Computed values

crystal & space group & theory & result \\
\hline
RbNaLi4Sb2 & R-3m & r²SCAN & theoretical density 3.19 g/cm^3; energy of cohesion 2.31 eV per atom \\
ordered Ge0.2Si0.8 & I4_1/a, no. 88 & r²SCAN & cell volume per atom 21 Å3/atom \\